Simulation summary

Formula & System & Theory & Remark & Thermochemical threshold energy at 0 K [eV] \\
\hline
formation of the Ti(OH)⁺/O⁻ ion pair in electron collisions with free TiO(OH) molecules & - & CCSD(T)//ωB97X-D3(BJ) & not checked against measurements; some of this molecule's thresholds have a large triples correction & 12.23 \\
gas-phase electron-impact dissociative ionization IF$_{4}$ + e⁻ → F⁺ + IF$_{3}$ + 2e⁻ & - & PBE0-D3(BJ)//ωB97X-D3(BJ) & not checked against measurements & 19.37 \\
gas-phase dissociative ionization e⁻ + Ta(NtBu)(NEtMe) → Ta(NEtMe) + NtBu⁺ (rearranged) + 2 e⁻ & - & PBE0-D3(BJ)//ωB97X-D3(BJ) & not checked against measurements & 11.75 \\
gas-phase electron-impact dissociative ionization CHF$_{2}$Cl + e⁻ → H⁺ + CF$_{2}$Cl + 2e⁻ & - & r2SCAN-D4//ωB97X-D3(BJ) & - & 17.66 \\
gas-phase dissociative ionization e⁻ + nBuOH → CH3CH2CH2CHOH⁺ + H + 2 e⁻ & parent molecule: 1-butanol & B2GP-PLYP-D3(BJ)//ωB97X-D3(BJ) & this method's mean absolute error is over its lab check's limit & 10.36 \\
gas-phase dissociative electron attachment e⁻ + GaCl2(NEtMe) → GaCl(NEtMe)⁻ + Cl & - & r2SCAN-D4//ωB97X-D3(BJ) & not checked against measurements & 2.03 \\
gas-phase electron-impact dissociative ionization WOF + e⁻ → F⁺ + WO + 2e⁻ & - & CCSD(T)//ωB97X-D3(BJ) & not checked against measurements; a ground state's spin is unsure & 23.06 \\
gas-phase dissociative electron attachment e⁻ + MoOCl(NMe2) → MoO(NMe2)⁻ + Cl & - & ωB97M-V//ωB97X-D3(BJ) & not checked against measurements; a ground state's spin is unsure & 3.63 \\
the gas-phase ion-pair formation e⁻ + AsO2F → AsO2⁺ + F⁻ + e⁻ & - & PBE0-D3(BJ)//ωB97X-D3(BJ) & not checked against measurements & 11.20 \\
the gas-phase dissociative ionization e⁻ + ZrCl(OH)3 → Zr(OH)3⁺ + Cl + 2 e⁻ & - & B2GP-PLYP-D3(BJ)//ωB97X-D3(BJ) & not checked against measurements & 11.51 \\
the gas-phase dissociative ionization e⁻ + RhClBr2 → RhBr2 + Cl⁺ + 2 e⁻ & - & B2GP-PLYP-D3(BJ)//ωB97X-D3(BJ) & not checked against measurements; a ground state's spin is unsure & 15.39 \\
gas-phase dissociative ionization e⁻ + Fe(C4H6)(CO) → Fe(CO)⁺ + 1,3-C4H6 + 2 e⁻ & ligand: butadiene & PBE0-D3(BJ)//ωB97X-D3(BJ) & not checked against measurements & 8.98 \\